DFT results

PbAl₂ZrO₆ [P4/mmm, No. 123], lattice parameters set to BaAl₂ZrO₆ values; PBEsol; mean nearest-neighbor separation 2.002 Å; mean distance d_avg of the 12 nearest atoms from the Pb site 2.776 Å